DFT results

crystal	symmetry	theory	result
Sr2PdPt4As3	P-4m2	r2SCAN	mean Bader effective charge QB of Sr 1.45 e; mean Bader effective charge QB of Pd -0.22 e; mean Bader effective charge QB of Pt -0.66 e; mean Bader effective charge QB of As -0.01 e
Ba₂InGeSe₅	Cmc2₁, No. 36	r²SCAN+rVV10	mean Bader effective charge QB of Ba 1.45 e; mean Bader effective charge QB of In 1.11 e; mean Bader effective charge QB of Ge 0.81 e; mean Bader effective charge QB of Se -0.96 e
MoC₃OS₂Cl₇	Pc, No. 7	r²SCAN+U+rVV10	mean Bader effective charge QB of Mo 2.24 e; mean Bader effective charge QB of C 0.05 e; mean Bader effective charge QB of O -0.74 e; mean Bader effective charge QB of S 0.42 e; mean Bader effective charge QB of Cl -0.36 e
Rb2KHoF6	P21/c	r2SCAN	mean Bader effective charge QB of Rb 0.91 e; mean Bader effective charge QB of K 0.89 e; mean Bader effective charge QB of Ho 2.33 e; mean Bader effective charge QB of F -0.84 e
Sr₆CaZr(BO₃)₆	R3̄, No. 148	r2SCAN	mean Bader effective charge QB of Sr 1.66 e; mean Bader effective charge QB of Ca 1.63 e; mean Bader effective charge QB of Zr 2.70 e; mean Bader effective charge QB of B 2.40 e; mean Bader effective charge QB of O -1.59 e
Rb₄CdPu₃O₁₂	Im3̄m, No. 229	r²SCAN+U	mean Bader effective charge QB of Rb 0.85 e; mean Bader effective charge QB of Cd 1.39 e; mean Bader effective charge QB of Pu 2.68 e; mean Bader effective charge QB of O -1.07 e
Ni2H	P-3m1	r2SCAN	mean Bader effective charge QB of Ni 0.13 e; mean Bader effective charge QB of H -0.26 e
V₆(P₃O₁₀)(P₂O₇)₂	P2₁/m, No. 11	r²SCAN+U	mean Bader effective charge QB of V 1.69 e; mean Bader effective charge QB of P 3.89 e; mean Bader effective charge QB of O -1.56 e
PbPaCl6	C2/m	r²SCAN+rVV10	mean Bader effective charge QB of Pb 1.38 e; mean Bader effective charge QB of Pa 2.49 e; mean Bader effective charge QB of Cl -0.65 e
Co2VSi	Fm-3m	r2SCAN	mean Bader effective charge QB of Co -0.48 e; mean Bader effective charge QB of V 1.08 e; mean Bader effective charge QB of Si -0.12 e
K₃B₆O₁₀Br	R3m, No. 160	r2SCAN	mean Bader effective charge QB of K 0.87 e; mean Bader effective charge QB of B 2.43 e; mean Bader effective charge QB of O -1.64 e; mean Bader effective charge QB of Br -0.81 e
Ca₂Au₇Al₁₂	P3̄, No. 147	r2SCAN	mean Bader effective charge QB of Ca 1.43 e; mean Bader effective charge QB of Au -3.28 e; mean Bader effective charge QB of Al 1.68 e
n-decane (C₁₀H₂₂)	-	r²SCAN+rVV10	mean Bader effective charge QB of C 0.02 e; mean Bader effective charge QB of H -0.01 e
Mg₆In₅Ge	P2/m, No. 10	r2SCAN	mean Bader effective charge QB of Mg 1.45 e; mean Bader effective charge QB of In -1.41 e; mean Bader effective charge QB of Ge -1.68 e
NiIn(BO3)2	P-1	r²SCAN+U	mean Bader effective charge QB of Ni 1.55 e; mean Bader effective charge QB of In 2.06 e; mean Bader effective charge QB of B 2.42 e; mean Bader effective charge QB of O -1.41 e
Mg2SnNb2O8	C2/c	r2SCAN	mean Bader effective charge QB of Mg 1.76 e; mean Bader effective charge QB of Sn 1.59 e; mean Bader effective charge QB of Nb 2.81 e; mean Bader effective charge QB of O -1.34 e
KAuS₅	Ibam, No. 72	r2SCAN	mean Bader effective charge QB of K 0.86 e; mean Bader effective charge QB of Au 0.10 e; mean Bader effective charge QB of S -0.19 e
Ba₂Sr₃Si₇	P6̄2m, No. 189	r2SCAN	mean Bader effective charge QB of Ba 1.17 e; mean Bader effective charge QB of Sr 1.30 e; mean Bader effective charge QB of Si -0.89 e
La₅CuS₈	I4̄, No. 82	r2SCAN	mean Bader effective charge QB of La 1.90 e; mean Bader effective charge QB of Cu 0.59 e; mean Bader effective charge QB of S -1.26 e
Ba₃AlN₃	P2₁/c, No. 14	r2SCAN	mean Bader effective charge QB of Ba 1.28 e; mean Bader effective charge QB of Al 2.41 e; mean Bader effective charge QB of N -2.09 e
Ag(BF₄)₃	R3c, No. 161	r2SCAN	mean Bader effective charge QB of Ag 1.61 e; mean Bader effective charge QB of B 2.52 e; mean Bader effective charge QB of F -0.76 e
Ti₄FeIr₃	I4/mmm, No. 139	r2SCAN	mean Bader effective charge QB of Ti 1.48 e; mean Bader effective charge QB of Fe -0.48 e; mean Bader effective charge QB of Ir -1.82 e
Na₅EuTaP₄	Cc, No. 9	r2SCAN	mean Bader effective charge QB of Na 0.82 e; mean Bader effective charge QB of Eu 1.36 e; mean Bader effective charge QB of Ta 1.48 e; mean Bader effective charge QB of P -1.74 e
Ca3Rh2Si2	Pbcm	r2SCAN	mean Bader effective charge QB of Ca 1.34 e; mean Bader effective charge QB of Rh -1.39 e; mean Bader effective charge QB of Si -0.63 e